{"compound": "Sr3IrGa3", "space_group": "C2/m", "method": "r²SCAN", "field gradient Vzz (Ir) [×10²¹ V/m²]": -12.8, "field gradient's asymmetry (Ir)": 0.79, "quadrupole coupling size (Ir) [MHz]": 252, "highest NQR line (Ir) [MHz]": 139}